First-principles data

Formula  Space group  Case  Functional  Remark  Result
the gas-phase dissociative electron attachment e⁻ + SnO2 → SnO + O⁻  -  -  B2GP-PLYP-D3(BJ)//ωB97X-D3(BJ)  not checked against measurements  thermochemical threshold at 0 K 0.96 eV
the aqueous cleavage of the Ti-N bond of TiF3-NH2 (a cluster model of the oxidised surface of a nitride of Ti) by F⁻  -  3 further explicit waters, etchant at 1 mol/L, a path on which the metal first binds the new group  ωB97M-V/SMD//B3LYP-D4  this method missed its lab check; the metal has fewer neighbors than in many solids, so may react far more easily than its film; the metal may hold too few waters; ωB97M-V's barriers on metals are below measured ones  gas-phase electronic contribution to the activation free energy at 25 °C 25.5 kJ mol⁻¹; ΔΔG‡_solv (continuum model, 25 °C) 27.3 kJ mol⁻¹; zero-point vibrational energy (ZPVE) contribution to the Gibbs energy of activation at 25 °C -6.9 kJ mol⁻¹; thermal enthalpy component of the free energy barrier at 25 °C 1.3 kJ mol⁻¹; entropic barrier −TΔS‡ at 25 °C -5.7 kJ mol⁻¹
H_i point defect near the interface of a-HfO2 on a-Al2O3  -  within amorphous Al2O3, 0.8 Å off interface 2, attached to 1 O in charge state q = +1, to 2 Hf in charge state q = -1  TASK  one site in one model; the H stays a proton, with its electrons on the stack's own atoms; not converged with the cell's size; a charge may be bound only by the small cell; its depth differs with its charge; the same calculation in HSE06 missed its lab check  effective U for charge state 0 -3.52 eV
amorphous InGaZnO4 (cooled at 270 K/ps)  -  Ga atom (bonded to 4 O; 2.83 Å from the defect) at interstitial H (charge -1; as a hydroxyl; nearest metals Ga at 2.3 Å, Ga at 2.8 Å, In at 3.3 Å, In at 3.3 Å and In at 3.6 Å)  DFT-r2SCAN  such values missed their lab check; a learned potential made the glass; metals trap two of the electrons, and in HSE06 such forms are almost never as stable as charge +1  ⁷¹Ga QCC (C_Q) 31.3 MHz; electric-field-gradient (EFG) asymmetry η 0.43
Co(Me-amd)2/AlCl3/H2 thermal ALD sequence for CoAl on the Al/Co-terminated CoAl(110) surface  -  doses: 10 Pa for 2 s then 100 Pa for 10 s then 100 Pa for 10 s, with 5 s purges, Me-amd: N,N'-dimethylacetamidinate  a mean-field microkinetic model on r2SCAN+rVV10//rev-vdW-DF2 (worse than guessing on published processes)  this model missed its lab check; the model has no sink for the precursor's carbon, so any that stays limits growth; the precursor may be bound too weakly, as this method favours another spin; the slab's lower magnetic state isn't used; self-limited growth, off the film's composition; not yet steady  net per-cycle Al growth at 400 °C 0.00 atoms/nm²; net per-cycle Co growth at 400 °C 4.2 atoms/nm²
gas-phase ion-pair formation e⁻ + GeF4(NMe3) → GeF4⁻ + NMe3⁺ + e⁻  -  -  r2SCAN-D4//ωB97X-D3(BJ)  not checked against measurements  thermochemical threshold at 0 K 6.94 eV
diamond-cubic Ge  Fd-3m  interstitial H, in its lowest form at each charge  DFT-r2SCAN  -  ΔV_rel (q = -1, EF = EV) 4.5 Å³; relaxation volume ΔV_rel of the -1 charge state, Fermi energy at the conduction band edge -2.9 Å³; dΔE_f/dε for (001) in-plane biaxial strain (positive in tension), q = -1, εF = 0 at the VBM -26 meV/%; rate of change of the formation energy with uniaxial-stress tensile strain along [110], q = -1, Fermi energy at the valence band edge, lowest value over orientations -14 meV/%; formation energy change per unit tensile strain under [110] uniaxial stress, highest value over orientations, q = -1, EF at the valence band maximum -12 meV/%
aqueous Si(OH)3-N(CH3)2 + H3PO4 reaction (Si–N cleavage, SiCN cluster model)  -  explicit solvation by 3 further H2O, 1 mol dm⁻³ etchant, by an associative mechanism  PBE0-D3(BJ)/SMD//B3LYP-D4  this method missed its lab check; ωB97M-V's Si-N barriers are far below those from measured etch rates  maximum Gibbs energy rise from the reactants or any minimum to a later transition state at 25 °C 26.5 kJ mol⁻¹; log₁₀(k_TST/s⁻¹) per bond (25 °C, [etchant] = 1 M) 8.2
Cu2O(100) with bridging OH at an areal density of 5.6/nm², standing in for copper's native oxide  -  inhibitor layer of butylphosphonic acid (bound by BuPO3H2 + OH* → PC4H10O3* + H2O), cell footprint 1.43 nm²  HSE06-D3(BJ)//r2SCAN+rVV10  r2SCAN+rVV10 missed its lab check on layers' densities and losses  incremental reaction energy per molecule from 4.2 to 4.9 molecules per nm² -0.18 eV; incremental reaction energy per molecule from 4.9 to 5.6 molecules per nm² -1.07 eV
c-Si  -  defect pair of boron at a substitutional site and manganese at an interstitial site, charge +1, spin 5/2, about C3v symmetry, nucleus: Si with 4 Si at 2.35 to 2.36 Å, 4.84 Å from the atom with the most spin, mean of 3 alike  PBEsol on HSE06 geometries  the isotropic part lacks core polarization  Si-29 contact hyperfine constant -2.55 MHz; A_dip(²⁹Si) (A∥ = A_iso + 2A_dip) -0.92 MHz
aqueous cleavage of the Si-O bond of Si(OSi(OH)3)2(OH)-OSi(OH)3 (a cluster model of SiO2) by F⁻  -  explicit solvation by 3 further H2O, 1 mol dm⁻³ etchant, by an associative mechanism  ωB97M-V/SMD//B3LYP-D4  this method missed its lab check  maximum Gibbs energy rise from the reactants or any minimum to a later transition state at 25 °C 57.6 kJ mol⁻¹; log₁₀(k_TST/s⁻¹) per bond (25 °C, [etchant] = 1 M) 2.7; base-10 logarithm of the second-order rate constant per bond in L/(mol·s) from the Eyring equation at 25 °C and infinite dilution 3.7
the aqueous cleavage of the Si-O bond of Si(OH)3-OH by NH2OH (by its O)  -  3 further explicit waters, etchant at 1 mol/L, an alternative to the lowest path found, associative path  ωB97M-V/SMD//B3LYP-D4  this method missed its lab check; a structure keeps a stray imaginary mode  maximum Gibbs energy rise from the reactants or any minimum to a later transition state at 25 °C 76.6 kJ mol⁻¹